According to ωB97X, monoclinic MgOBr (#12) has a calculated energy band gap of 9.1 eV. According to PBEsol+D3(BJ), orthorhombic ordered Rb₀.₆Li₀.₄I (#44) (on the lattice of Cs3Li2I5) (remark: doubtful: it relaxed to a cell whose proportions differ from the given one's by over 8%) has a calculated energy band gap of 3.6 eV.